DFT results

When Ta2O5 (phase not stated) at ambient pressure is measured, the band gap is 3.85 eV (crystalline). HISS gives B-tantalum pentoxide (under 3 GPa) a theoretical bandgap energy of 5.59 eV. PBEsol gives MgZr2 [C2/m] a theoretical bandgap energy of 0.00 eV. r2SCAN predicts that orthorhombic CdMg2Se2Te [Cmc21, no. 36] ([100] axis strained uniaxially by -2%) has a total energy per atom referenced to zero strain of 1.638 meV per atom and a σ_uniaxial (tensile > 0) of -0.906 GPa. r2SCAN predicts that orthorhombic Ba2GeSe4 [Ama2, no. 40] has an effective mass of electrons of 0.51 m₀. rMS-RPBEl gives hexagonal Ge2Nb3SiW3 [P-62m, no. 189] an E_f of -0.36 eV per atom. r2SCAN predicts that trigonal ordered Mg0.5Zn0.5O [P3m1, no. 156] ((2,2) superlattice) has a cell volume per atom of 11.8 Å³ per atom. r2SCAN gives orthorhombic Ga2InP2Sb [Imm2, no. 44] a cell volume per atom of 24.7 Å³ per atom. HSE06 gives rhombohedral O12Sc6W [R-3, no. 148] (under +3.6% shear between [1-100] and [0001]) a lowest optical phonon frequency at Γ (imaginary shown as negative) of 127.5 cm⁻¹. HSE06 predicts that trigonal CdS4Se2Zn5 [P3m1, no. 156] (under 2 GPa) has a theoretical direct band gap of 2.592 eV. r2SCAN gives cubic FNa3Te [Pm-3m, no. 221] (under 2 GPa) a theoretical direct band gap of 3.564 eV. PBEsol gives tetragonal Al2CdZn2 [I4/mmm, no. 139] a cell volume per atom of 17.8 Å³ per atom. r2SCAN gives monoclinic Au5Ta [C2/m, no. 12] an E_f of 0.02 eV per atom. PBEsol predicts that orthorhombic NbB (niobium monoboride) [Pnma, no. 62] has a near-Fermi-level density of states (DOS, window half-width ≈ 0.2 eV) of 0.218 states/eV per atom, a polycrystalline shear modulus in the Voigt-Reuss-Hill approximation of 211.1 GPa, a VRH Young's modulus of 505.6 GPa, a Poisson's ratio from the Hill-averaged bulk and shear moduli of 0.198, a longitudinal sound speed in the polycrystalline material of 8.545 km/s and a polycrystalline transverse sound velocity of 5.245 km/s. As measured, BaS2Sn (monoclinic, P21/c) has a band gap of 2.4 eV. HSE06 gives monoclinic BaS2Sn [P21/m, no. 11] a theoretical bandgap energy of 1.23 eV. PBEsol gives orthorhombic Al3BP3Sb [Pmm2, no. 25] a near-Fermi-level density of states (DOS, window half-width ≈ 0.2 eV) of 0.149 states/eV per atom, a polycrystalline shear modulus in the Voigt-Reuss-Hill approximation of 37.38 GPa, a VRH Young's modulus of 97.81 GPa, a Poisson's ratio from the Hill-averaged bulk and shear moduli of 0.308, a hardness (Vickers, empirical estimate) of 5.644 GPa and a longitudinal sound speed in the polycrystalline material of 6.481 km/s. PBEsol predicts that monoclinic Be2Se3TeZn2 [Pm, no. 6] (biaxially strained by +2% in the (100) plane, cell otherwise fixed) has a lowest optical phonon frequency at Γ (imaginary shown as negative) of 53.42 cm⁻¹, an average ε_∞ of 7.116 and a long-wavelength index of refraction (isotropic average) of 2.667.